Computed values

BaIr (R-3m, No. 166), 2 GPa by r²SCAN+D3(BJ) (remark: doubtful) => net spin moment 0.45 μB/atom
Al2LaPtGa (I4mm) by DFT-r2SCAN => mean atomic volume 20.1 A^3/atom